Simulation summary

Task: estimate the WC result for ordered Sn$_{0.875}$Ge$_{0.125}$ [P$\bar{4}$3m] (remark: doubtful: it includes the strain energy of another functional's geometry).
Answer: enthalpy of mixing ΔH$_{mix}$ with respect to pure Fd$\bar{3}$m germanium and Fd$\bar{3}$m tin 18.11 meV per atom